{"compound": "hydroxyl-covered monoclinic ZrO₂(1̄11) with a bridging OH density of 4.5 × 10¹⁴ cm⁻²", "system": "surface Zr atom (bonded to 6 O, and to Cl of the adsorbate; 1.6 Å below the adsorbate-free surface's top heavy atom; one of 2 alike) beside intact adsorbed BCl3, adsorbed at a surface density of 0.75 × 10¹⁴ per cm²", "method": "r²SCAN ΔSCF on r²SCAN+rVV10 geometries", "remark": "its lab check passed, but had no case like this; a bond of the surface opens; less sure for a transition metal in a compound", "Zr 3d5/2 binding energy shift relative to the substrate peak [eV]": 0.20, "initial-state component of the Zr 3d5/2 binding energy shift with respect to the substrate line [eV]": 0.13, "Zr 3d5/2 final-state shift vs. the substrate line [eV]": 0.07}